Simulation summary

Calculations on Pb substituting for Ni in γ′-Ni3Al (Pm-3m) (1 in 24) with MACE-MPA-0 (machine-learned potential) yield a ΔE_sub of 2.12 eV.

With DFT (r2SCAN), we obtain for Cd substituting for Nb (CdNb) in Ba2LaNbO6 (C2/m) (site fraction 1/4) a ΔE_sub of 11.46 eV.

Calculations on Ag substituting for Pd (AgPd) (14-fold site) in Mg2Pd5P2 (P4/mmm) (site fraction 1/20) with MACE-MPA-0 (machine-learned potential) yield a ΔE_sub of 0.73 eV.

With DFT (PBEsol), we obtain for La substituting for Ba (LaBa) in Ba2Zn6Sn3 (P31m) (site fraction 1/6) a ΔE_sub of -0.37 eV.